{"compound": "TiRuP", "space_group": "P31m, trigonal", "system": "As_P (next to 6 Ru and 3 Ti), 1-in-9 replacement", "method": "MS0", "remark": "doubtful: it includes the strain energy of another functional's geometry", "substitution energy [eV]": 0.69}
{"compound": "Mg2HgZn2Se5", "space_group": "I-4m2", "system": "(100) surface, 6.2 Å film", "method": "HSE06", "calculated band gap [eV]": 2.27}